At the LDA on r²SCAN+rVV10 geometries level, a free-standing (001) film of 6 cation layers cut from tetragonal (P42/nmc) Hf0.5Zr0.5O2 (indexed on a 3.6 × 3.6 × 5.2 Å cell, Hf and Zr in alternate planes, with 2 HCl taken up on each face per 26 Å² cell) (remark: not checked against measurements) shows a surface energy (mean of both faces, relative to the crystal and free HCl at 0 K) of -0.49 J/m2, an energy relative to the bulk monoclinic (P21/c) phase and free HCl at 0 K of -45.3 meV per cation, an energy of the crystal that it was cut from relative to the bulk monoclinic (P21/c) phase of 84.5 meV per cation and an energy change from the bare film (per HCl taken up, negative if favorable) of -1.752 eV. According to LAK on r²SCAN geometries, an O atom (bonded to 4 Zn; 3.08 Å from the defect) at interstitial H (charge -1; as H on metal; nearest metals Zn at 1.6 Å, Zn at 1.9 Å, In at 2.9 Å, Zn at 3.0 Å and Zn at 3.0 Å) in amorphous oxide of In and Zn in the atomic ratio 1:3 (remark: such values missed their lab check; a learned potential made the glass; usually not the lowest form at this charge; the sign means little, as η is near 1) has a quadrupole coupling C_Q of ¹⁷O of 2.19 MHz. According to RPBE//r²SCAN+rVV10, the reaction Mg* + F* + SiI4(g) → MgI* + SiFI3(g) at a top Mg atom (originally bonded to 5 F) on MgF2(110) (1.58 nm² cell) (remark: not checked against measurements) has a reaction energy of the ligand's uptake of 0.35 eV. At the rev-vdW-DF2 level, the reaction Mo((CH3)3CN)2(N(CH3)2)* → Mo((CH3)3CN)2* + N(CH3)2* on Mo(111) shows a Mo-N distance in the transition state (breaking bond) of 2.70 Å, a magnitude of the transition state's imaginary frequency (rigid slab) of 69 cm-1, a net Bader charge on the adsorbate in the transition state of -1.41 e and a zero-point correction to the forward barrier of -0.04 eV. According to LDA, the perovskite polymorph of SrTiO₃ ((001) film at +1% biaxial strain, space group Ima2, pseudocubic axes a ≤ b) (remark: the same calculation in PBEsol on the r2SCAN+rVV10 structure missed its lab check; its symmetry isn't settled) has an optical permittivity along a of 6.11, an optical permittivity along b of 6.11 and an optical permittivity along c of 6.29. At the LAK on r²SCAN geometries level, an In atom (bonded to 5 O; 3.74 Å from the defect) at interstitial H (charge -1; as a hydroxyl; nearest metals Ga at 2.5 Å, In at 2.7 Å, Zn at 3.0 Å, In at 3.4 Å and In at 3.5 Å) in a-InGaZnO₄ cooled at a rate of 270 × 10¹² K/s (remark: such values missed their lab check, which had only other elements; a learned potential made the glass; it may ionize in a larger cell; metals trap two of the electrons, and in HSE06 such forms are almost never as stable as charge +1) shows a quadrupole coupling C_Q of ¹¹⁵In of -232 MHz. According to r²SCAN, Cl at the Σ9 (111)/(-1-15)[1-10] asymmetric tilt grain boundary in fcc Cu (one solute atom per 1.00 nm²) (remark: not checked against measurements) has a free-surface segregation energy from a substitutional site in bulk Cu (negative if bound) (solute at its most stable site on either fracture surface) of -4.10 eV. At the ωB97X-D3(BJ) level, the transition state of the gas-phase silylation CoCp2 + SiH4 → Co(SiH3)Cp + CpH (quartet path) shows a H-C distance (forming bond) of 1.44 Å and a H-C Mayer bond order (forming bond) of 0.42. At the PBEsol ΔSCF on HSE06 geometries level, an O atom (bonded to 3 Al at 1.82 to 1.95 Å; 5.2 Å from the defect's centre; 3.3 Å into the amorphous Al2O3 from the interface at the Ga face (0001) of Al0.25Ga0.75N) at an O vacancy (charge +2; 4.8 Å into the amorphous Al2O3 from the interface at the Ga face (0001) of Al0.25Ga0.75N) in a stack of Al₀.₂₅Ga₀.₇₅N(0001)–Al₂O₃ interface structure (remark: atoms' shifts narrowly missed their lab check; one small model of the interface; the glass has partly ordered; includes a wider rearrangement of the stack) shows a core-level O 1s binding-energy shift (relative to the same atom without the defect) of 1.15 eV, an initial-state part of the O 1s shift (relative to the same atom without the defect) of 1.23 eV and a final-state (screening) part of the O 1s shift (relative to the same atom without the defect) of -0.08 eV. According to HSE06 on r²SCAN geometries, a Zn atom (neighbours O at 1.98, 1.99, 2.12, 2.12 and 2.27 Å; nearest metal Zn at 2.85 Å; 2.8 Å from the defect) at interstitial H (charge 0; as H on metal; nearest metals Zn at 1.7 Å, Ga at 1.9 Å, Ga at 2.6 Å, Zn at 2.8 Å and Ga at 3.4 Å) in amorphous oxide of Ga and Zn in the atomic ratio 2:1 (remark: a learned potential made the glass; the structure isn't a minimum in HSE06; this form is never the stable one in HSE06) has a net s spin on the atom (in its PAW sphere) of -0.001 electrons, a net p spin on the atom (in its PAW sphere) of -0.001 electrons and a net d spin on the atom (in its PAW sphere) of 0.000 electrons. According to r²SCAN, an O atom (neighbours In at 2.07 Å (which has 5 O), In at 2.09 Å (6 O), In at 2.14 Å (5 O); 3.36 Å from the defect) at an O vacancy (charge +1; the missing O was bonded to 1 In and 2 Ga; nearest metals Ga at 1.7 Å, In at 2.1 Å, Ga at 2.1 Å, Ga at 3.2 Å and In at 3.2 Å) in amorphous oxide of In and Ga in the atomic ratio 3:1 (remark: not checked against measurements; a learned potential made the glass; this form is never the stable one in HSE06) has an isotropic ¹⁷O hyperfine coupling of -48.2 MHz, a principal ¹⁷O hyperfine value (smallest in size) of -37.4 MHz, a principal ¹⁷O hyperfine value (middle in size) of -37.7 MHz and a principal ¹⁷O hyperfine value (largest in size) of -69.4 MHz. According to ωB97M-V/SMD//B3LYP-D4, the second transition state in the aqueous cleavage of the Ge-H bond of GeH(GeH3)F-H (a cluster model of germanium) by F⁻ (3 further explicit waters, etchant at 1 mol/L, associative path; at this point: Ge-H breaks and H transfer) has a Ge-H Wiberg bond order (bond to the leaving group) of 0.20, an intrinsic atomic orbital charge on the central Ge of 1.06 e and an intrinsic atomic orbital charge on the leaving H of -0.24 e. According to r²SCAN, cubic rocksalt (B1) ZnO with 16.7% cadmium substitution on the cation sublattice (zero pressure, one Zn₄₀Cd₈O₄₈ SQS) (remark: the same calculation in r2SCAN+rVV10 missed its lab check) has an energy relative to the wurtzite phase of 184.8 meV per formula unit. At the r²SCAN+rVV10//rev-vdW-DF2 level, SiIN(C(CH₃)(NCH₃))(CH₃)* + I* formation from SiI₂N(C(CH₃)(NCH₃))(CH₃)* on (111)-oriented, Ni/Si-terminated NiSi (remark: not checked against measurements) shows a reaction energy (each species adsorbed separately) of -0.50 eV. At the a collision-limit estimate on ωB97M(2)//PBE0-D3(BJ) level, the gas-phase reaction [Be(OH)2]2 → 2 Be(OH)2 (remark: not checked against measurements) shows a log10 of an upper bound on the high-pressure rate constant in s⁻¹ (200 °C) of -4.5, a log10 of an upper bound on the high-pressure rate constant in s⁻¹ (300 °C) of -0.4 and a log10 of an upper bound on the high-pressure rate constant in s⁻¹ (400 °C) of 2.5. At the PBE0-D3(BJ) level, gaseous Ga(NCO)3 shows a dipole moment of 0.00 D, a HOMO energy of -9.20 eV, a theoretical HOMO-LUMO gap of 7.38 eV, a zero-point energy of 107.1 kJ/mol, a standard entropy at 298 K of 432 J/(mol K) and a harmonic wavenumber of the strongest infrared band of 2347 cm-1.